First-principles data

r2SCAN predicts that a (010)-oriented LaF3 surface (space group Pmmn) (top layer half a plane of F, then LaF, from the bulk band edges) has an electron affinity of 2.46 eV.

r²SCAN with HSE06 band edges predicts that interstitial H in Ge5Si11 (space group P1) has a (+/−) charge transition level above the VBM of 0.53 eV and a (+/−) charge transition level below the CBM of 0.55 eV.

HSE06 predicts that the (10-1) surface of Ca2CrTaO6 (space group P21/c) (ending in 2 O over O, from the bulk band edges) has an electron affinity of 2.20 eV.

r2SCAN gives the (110) surface of RuSeS (space group P213) (ending in S over Ru2SeS) an outward relaxation of surface S atoms relative to the slab center of -0.19 Å.

r²SCAN+rVV10 predicts that a (111)-oriented inverse perovskite InLa3O surface (top layer La3In, then O) has a work function Φ of 3.08 eV.

r2SCAN gives a (0001)-oriented Ir5La surface (space group P6/mmm) (top layer half a plane of LaIr2, then 3 Ir) a half the trace of the surface stress tensor (tensile positive) of 3.3 N/m.

r²SCAN+rVV10 with HSE06 band edges predicts that F on the O site (F_O) in O1-NiO2 (space group P-3m1) has a number of singly occupied orbitals in the +1 charge state of 0.00, a number of singly occupied orbitals in the 0 charge state of 1 and a number of singly occupied orbitals in the -1 charge state of 2.

HSE06 gives C6H8BKN4 (space group Cmc21) a computed monolayer band gap of 5.92 eV.

PBE0 predicts that As on Ge's site next to Si on Ge's site in rutile GeO2 (space group P42/mnm) has a (+/−) charge transition level above the VBM of 3.90 eV.

r2SCAN gives hexagonal Ga2S3 (space group P61) a computed band-gap energy of 2.31 eV. In the lab, Ga2S3 (α) shows a band gap of 3.42 eV (77 K, transmission and reflectivity).

HSE06 gives Ta on In's site in Ba2InTaO6 (space group Fm-3m) a (−/2−) charge transition level above the VBM of 5.53 eV, a (−/2−) charge transition level below the CBM of 0.35 eV, a (2−/3−) charge transition level above the VBM of 5.58 eV, a (2−/3−) charge transition level below the CBM of 0.30 eV, a (3−/4−) charge transition level above the VBM of 5.65 eV and a (3−/4−) charge transition level below the CBM of 0.23 eV.

r2SCAN predicts that a random alloy of Sr0.875Ba0.125Gd2O4 (space group Pnma) has a cell volume per atom of 15.3 Å^3/atom.